Q: What does derived from Eliashberg theory (on r²SCAN's linear response, with PBEsol's spin-orbit correction) give for ZrHfSb [Pnma]?
A: The clean-limit depairing current density is 3 MA/cm².

Q: What does derived from Eliashberg theory (on r²SCAN's linear response, with PBEsol's spin-orbit correction) give for Sc3Ru4Sn [Im-3m] (spin-orbit: if heavy)?
A: The clean-limit depairing current density is 0.00 MA/cm².

Task: estimate the derived from Eliashberg theory (on r²SCAN's linear response, with PBEsol's spin-orbit correction) result for Ta4CN [C2/m].
Answer: clean-limit depairing current density 11 MA/cm²

Q: What does derived from Eliashberg theory (on r²SCAN's linear response, with PBEsol's spin-orbit correction) give for Ni2LuB2C [I4/mmm] (spin-orbit: if heavy)?
A: The clean-limit depairing current density is 242 MA/cm².

Task: estimate the derived from Eliashberg theory (on r²SCAN's linear response, with PBEsol's spin-orbit correction) result for PtPdTe2 [P-3m1] (spin-orbit: if heavy).
Answer: clean-limit depairing current density 24 MA/cm²

Q: What does derived from Eliashberg theory (on r²SCAN's linear response, with PBEsol's spin-orbit correction) give for Nb4HfN [P4/nmm] (spin-orbit: if heavy)?
A: The clean-limit depairing current density is 142 MA/cm².

Task: estimate the derived from Eliashberg theory (on r²SCAN's linear response, with PBEsol's spin-orbit correction) result for ordered Ta0.25Nb0.75C [Pm-3m] (spin-orbit: if heavy).
Answer: clean-limit depairing current density 211 MA/cm²

Task: estimate the derived from Eliashberg theory (on r²SCAN's linear response, with PBEsol's spin-orbit correction) result for TaTi4N5 [I4/m] (spin-orbit: if heavy).
Answer: clean-limit depairing current density 233 MA/cm²